{"formula": "polar Pca2_1 HfO2(111) slab between the (0001) faces of two ruthenium electrodes shorted together", "case": "6 cation planes thick, hcp Ru strained to fit the film, abrupt single-domain model, polarization counted from cubic fluorite, with 1/2 O removed and 1/2 F added for each outermost cation at its top interface, polarized away from the top interface", "xc": "RPBE on r²SCAN+rVV10 geometries", "remark": "not checked against measurements", "out-of-plane electric field in the film (negative if it opposes the polarization) [MV/cm]": 3.1}
{"formula": "gas-phase ligand exchange between MoBr4 and SiH2Cl2 to form MoHBr3 and SiHBrCl2", "xc": "ωB97X-D3(BJ)", "Mo-H distance (new bond in the first product) [Å]": 1.65, "Mo-H Mayer bond order (new bond in the first product)": 0.97, "Hirshfeld charge on the Mo in the first product [e]": 0.47, "Si-Br distance (new bond in the second product) [Å]": 2.19, "Si-Br Mayer bond order (new bond in the second product)": 1.21, "Hirshfeld charge on the Si in the second product [e]": 0.33}
{"formula": "gaseous IrCp(NCMe)", "case": "name: (acetonitrile)(cyclopentadienyl)iridium", "xc": "binary-encounter-Bethe (BEB) theory on G0W0 levels//ωB97X-D3(BJ)", "remark": "not checked against measurements", "total electron-impact ionization cross section at 8 eV [Å²]": 0.0459, "total electron-impact ionization cross section at 10 eV [Å²]": 1.24, "total electron-impact ionization cross section at 12 eV [Å²]": 2.86, "total electron-impact ionization cross section at 15 eV [Å²]": 5.84, "total electron-impact ionization cross section at 20 eV [Å²]": 11.5, "total electron-impact ionization cross section at 30 eV [Å²]": 19.3}
{"formula": "α-cristobalite SiO2(101) slab bearing 4.9 single silanols (≡Si-OH) per square nanometer of surface", "case": "band of the antisymmetric Si-Cl stretch of Cl bonded to Si (2 modes per cell) at the reacting site after the step O-H* + Si(nPr)Cl3 → O-SiCl3* + C3H8, cell covering 1.6 square nanometres", "xc": "rev-vdW-DF2", "remark": "not checked against measurements; the product may have lower forms", "infrared intensity (per cell, field normal to the surface) [km/mol]": 0.8}
{"formula": "amorphous 5:1:3 indium-gallium-zinc oxide", "case": "O atom (bonded to 3 In; 3.22 Å from the defect) at an O vacancy holding one H (charge +1; as H on metal; the missing O was bonded to 2 In and 2 Zn; nearest metals In at 1.9 Å, Zn at 2.0 Å, Zn at 2.4 Å, In at 2.6 Å and Ga at 3.5 Å)", "xc": "DFT-r2SCAN", "remark": "not checked against measurements; a learned potential made the glass; without the cell's charged background, about 0.2 eV higher per unit of positive charge; with the core hole its sign may differ", "initial-state O 1s binding-energy shift (relative to its element's mean in the defect-free film) [eV]": -0.37, "initial-state O 1s binding-energy shift (relative to the same atom without the defect) [eV]": 0.16}
{"formula": "amorphous SiOCN with 11 at.% H (Si40O40N18C10H14 model)", "case": "reaction Si-O + CH3OH → Si-OCH3 + H-O of one molecule with one Si-O bond, scission of a representative 1.64 Å bond, with 2 O and 2 C around the attacked silicon and 2 Si subtending 120° at the leaving oxygen", "xc": "rev-vdW-DF2 on r²SCAN+rVV10 geometries", "remark": "the same calculation in r2SCAN+rVV10 missed its lab check on reaction energies; the glass is a bond-switching model; other bonds change too; the attacked bond doesn't fully break", "reaction energy (from the free gas and the empty glass, negative if favourable) [eV]": 1.58}
{"formula": "amorphous 2:3:1 indium-gallium-zinc oxide", "case": "Ga atom (bonded to 5 O at 1.85 to 2.03 Å), quenched, defect-free, sample ID 3", "xc": "LAK on r²SCAN geometries", "remark": "such values missed their lab check; a learned potential made the glass", "quadrupole coupling C_Q of ⁷¹Ga [MHz]": 19.8}
{"formula": "trigonal Al3Cu2", "sg": "No. 164", "case": "aluminum monovacancy neighboring oxygen in an interstitial position, vacant Al site, Wyckoff position 2d", "xc": "RPBE", "remark": "not checked against measurements; a lower pair with a displaced host atom isn't counted; only metastable, as the same atoms are lower as a pair", "formation energy relative to that of O's most stable site (extreme Cu-rich limit, where a native defect costs no energy) [eV]": 1.03, "formation energy relative to that of O's most stable site (extreme Al-rich limit, where a native defect costs no energy) [eV]": 1.53, "formation energy relative to that of O's most stable site (chemical potentials midway between their two extremes) [eV]": 1.26}
{"formula": "amorphous 2:1:3 indium-gallium-zinc oxide", "case": "O atom (bonded to 1 In, 1 Ga and 2 Zn; to 1 In, 1 Ga and 1 Zn without the defect; 3.83 Å from the defect) at an O vacancy (charge +2; the missing O was bonded to 2 Ga and 1 Zn; nearest metals Ga at 1.4 Å, Zn at 2.2 Å, Ga at 2.5 Å, Zn at 2.7 Å and Zn at 2.8 Å)", "xc": "DFT-r2SCAN", "remark": "not checked against measurements; a learned potential made the glass; includes a lasting rearrangement of the glass; without the cell's charged background, about 0.2 eV higher per unit of positive charge; with the core hole its sign may differ", "initial-state O 1s binding-energy shift (relative to its element's mean in the defect-free film) [eV]": -0.02, "initial-state O 1s binding-energy shift (relative to the same atom without the defect) [eV]": 0.03}
{"formula": "interstitial Fe solute atom in hydrogenated amorphous silicon carbonitride SiCN:H (39% H)", "case": "q = -1 e, Fermi level in mid-gap, arithmetic mean over the global-minimum sites of the cells", "xc": "r²SCAN+rVV10 on r²SCAN geometries", "remark": "not checked against measurements; the glass is a bond-switching model", "solution energy (against bulk Fe) [eV]": 2.62, "solution energy (against a free Fe atom) [eV]": -2.26}
{"formula": "hafnium zirconate (HfZrO4)", "sg": "No. 7", "case": "yttrium replacing zirconium neighboring carbon replacing oxygen, polar orthorhombic phase, Hf and Zr in alternate (001) planes, charge -1, on the O site with 2 Hf at 2.13 to 2.25 Å and 2 Zr at 2.13 to 2.26 Å, atom: C with 1 O at 1.59 Å, 2 Hf at 2.11 to 2.32 Å, 1 Zr at 2.12 Å and 1 Y at 2.45 Å, part of the defect", "xc": "DFT-r2SCAN", "Bader charge of C (ground state) [e]": -1.03}
{"formula": "clean GaN(10-10) surface", "case": "surface N atom (bonded to 3 Ga, and to Al of the adsorbate; 0.1 Å above the adsorbate-free surface's top heavy atom) beside intact adsorbed AlMe3, areal coverage of 1.01 per square nanometer", "xc": "r²SCAN ΔSCF on r²SCAN+rVV10 geometries", "remark": "its lab check passed, but had no case like this; partly dissociated, with a bond stretched by over 18%; at best metastable, as a reacted form is lower", "core-level N 1s binding energy (from the vacuum level of the adsorbate-free surface, calibrated to one measured line) [eV]": 402.17, "core-level N 1s binding-energy shift (relative to the substrate's own line) [eV]": 0.38, "initial-state part of the N 1s shift (relative to the substrate's own line) [eV]": 0.22, "final-state (screening) part of the N 1s shift (relative to the substrate's own line) [eV]": 0.16}
{"formula": "InN(000-1) with adsorbed H", "case": "reaction GeH4(g) + H* → GeH3* + H2(g) (exchange with a surface group; the molecule's H atom bonds to the surface group's H atom, and the rest of the molecule stays on the surface) at a surface N atom, 0.75 ML H coverage, 1.30 nm² surface cell", "xc": "RPBE//r²SCAN+rVV10", "remark": "not checked against measurements", "adsorption energy before reaction (negative if bound) [eV]": 0.10, "reaction energy (from the separated reactants to the separated products) [eV]": 0.57, "reaction energy (from the separated reactants to the adsorbed products, before desorption) [eV]": 0.59, "desorption energy of the gaseous product [eV]": -0.02}
{"formula": "an extra Rh atom in amorphous TiO2", "case": "charge +3, Fermi level at mid-gap, mean over cells' lowest sites", "xc": "HSE06 on r²SCAN geometries", "remark": "not checked against measurements; a learned potential made the glass", "solution energy (against a free Rh atom) [eV]": -5.53}
{"formula": "(001)-oriented monoclinic HfO2 after surface hydroxylation (7.6 × 10¹⁴ OH/cm² in bridging sites)", "case": "Cl atom (in Cl2HHfO; bonded to Hf; one of 2 alike) of the adsorbed product of the step O-HfCl3* + H2O → O-HfCl2(OH)* + HCl (earlier: HfCl4 binds at O-H and loses Cl as HCl), areal coverage of 0.95 per square nanometer", "xc": "r²SCAN ΔSCF on r²SCAN+rVV10 geometries", "remark": "not checked against measurements; the product may have lower forms", "core-level Cl 2p3/2 binding-energy shift (relative to Cl bonded to Hf in gaseous HfCl4) [eV]": -2.73, "initial-state part of the Cl 2p3/2 shift (relative to Cl bonded to Hf in gaseous HfCl4) [eV]": -1.67, "final-state (screening) part of the Cl 2p3/2 shift (relative to Cl bonded to Hf in gaseous HfCl4) [eV]": -1.06}
{"formula": "β-Si3N4(0001) surface with 6.0 OH and 6.0 NH groups per nm²", "case": "Cl atom (bonded to B; accepting 2 H bonds from O) of intact adsorbed BCl3, areal coverage of 0.67 per square nanometer", "xc": "HSE06 ΔSCF on r²SCAN+rVV10 geometries", "remark": "not checked against measurements; the surface is metastable, as it has a lower form; a bond of the surface opens", "core-level Cl 2p3/2 binding-energy shift (relative to Cl bonded to B in gaseous BCl3) [eV]": -2.64}